First-principles data

HSE06+D3(BJ)//r2SCAN+rVV10 gives 6-atom nickel cluster on an unsupported MoS2 monolayer with one out of 16 upper-layer S atoms missing (putative global minimum, unreacted with the surface) (remark: the same calculation in r2SCAN+rVV10 missed its lab check; each separated part has a vacancy of its own; the program warned about an electronic state) a binding energy per atom against isolated adatoms (positive if bound) of -0.86 eV and an energy to split into adsorbed clusters of 4 and 2 atoms of -0.59 eV.
DFT-PBEsol predicts that cluster of 3 Ti atoms on Cu(100) (putative global minimum, unreacted with the surface) (remark: the same calculation in r2SCAN+rVV10 missed its lab check) has a binding energy per atom against isolated adatoms (positive if bound) of 0.69 eV, an energy to detach one atom as an isolated adatom of 1.16 eV, an energy per atom relative to the bulk metal of 1.00 eV and a binding energy per atom against free atoms (positive if bound) of 4.82 eV.
RPBE predicts that the clean Ta-terminated θ-TaN(0001) surface with an adsorbed Au_5 cluster (putative global minimum, unreacted with the surface) (remark: the same calculation in r2SCAN+rVV10 missed its lab check) has a binding energy per atom against isolated adatoms (positive if bound) of -0.17 eV, an energy to detach one atom as an isolated adatom of -0.30 eV, an energy per atom relative to the bulk metal of -0.99 eV, a binding energy per atom against free atoms (positive if bound) of 3.45 eV and an energy to split into adsorbed clusters of 3 and 2 atoms of -0.42 eV.
rev-vdW-DF2 gives 4-atom Mo nanocluster on ML h-BN (putative global minimum, unreacted with the surface) (remark: the same calculation in r2SCAN+rVV10 missed its lab check) a binding energy per atom against isolated adatoms (positive if bound) of 3.01 eV, an energy to detach one atom as an isolated adatom of 4.35 eV, an energy per atom relative to the bulk metal of 3.50 eV, a binding energy per atom against free atoms (positive if bound) of 3.26 eV and an energy to split into adsorbed clusters of 2 and 2 atoms of 3.24 eV.
RPBE predicts that cluster of 6 Sn atoms on Mo(110) (putative global minimum, unreacted with the surface) (remark: the same calculation in r2SCAN+rVV10 missed its lab check; a larger cell may hold a lower, longer shape) has a binding energy per atom against isolated adatoms (positive if bound) of 0.04 eV, an energy to detach one atom as an isolated adatom of -0.05 eV, a binding energy per atom against free atoms (positive if bound) of 3.91 eV, an energy to split into adsorbed clusters of 4 and 2 atoms of -0.26 eV and an energy to split into adsorbed clusters of 3 and 3 atoms of -0.25 eV.
r2SCAN+rVV10 predicts that a 5-atom Mo nucleus on low-cristobalite SiO2(101) covered with 4.9 NH2 per nm² (putative global minimum, unreacted with the surface) (remark: this method missed its lab check; may include a change of the surface itself; rests on an intact structure that is metastable against reacting with the surface; the surface is metastable, as it has a lower form) has a binding energy per atom against isolated adatoms (positive if bound) of 2.29 eV, an energy to detach one atom as an isolated adatom of 3.31 eV, an energy per atom relative to the bulk metal of 3.16 eV, a binding energy per atom against free atoms (positive if bound) of 2.83 eV and an energy to split into adsorbed clusters of 3 and 2 atoms of 3.85 eV.
r2SCAN+rVV10 gives Pt_5/β-Si3N4(0001) (bare surface) (putative global minimum, unreacted with the surface) (remark: this method missed its lab check; the surface is metastable, as it has a lower form) a binding energy per atom against isolated adatoms (positive if bound) of 0.03 eV, an energy to detach one atom as an isolated adatom of -0.27 eV, an energy per atom relative to the bulk metal of 0.49 eV, a binding energy per atom against free atoms (positive if bound) of 5.62 eV and an energy to split into adsorbed clusters of 3 and 2 atoms of -1.16 eV.
DFT-PBEsol gives ruthenium cluster (n = 3) on a bare MgO(100) substrate (putative global minimum, unreacted with the surface) (remark: the same calculation in r2SCAN+rVV10 missed its lab check) a binding energy per atom against isolated adatoms (positive if bound) of 2.14 eV, an energy to detach one atom as an isolated adatom of 3.30 eV, an energy per atom relative to the bulk metal of 3.95 eV and a binding energy per atom against free atoms (positive if bound) of 3.82 eV.